## 4H-SiC (P63mc, no. 186), S(C)-F(i) complex, 4H polytype, charge state 0, point group Cs
RPBE at r2SCAN's lattice results
mean distance from F to 3 Si neighbours (for the defect's F): 1.936 Å